DFT results

Q: What does PBEsol give for the (110) surface of Rb2AgRhCl6 [Fm-3m] (10.5 Å film)?
A: The surface energy is 0.3 J/m2.